1. PbTe [P63/mmc], +2% uniaxial strain along [0001]: DFT-PBEsol optical reflectance for 589 nm light 62.56 %, optical constant n at 589 nm 4.951, extinction coefficient k at 589 nm 4.181, optical constant n at 193 nm 0.567, extinction coefficient k at 193 nm 1.903; vs experiment: unstrained PbTe (Fm-3m): refractive index = 5.66 (at 10000 nm, 300 K)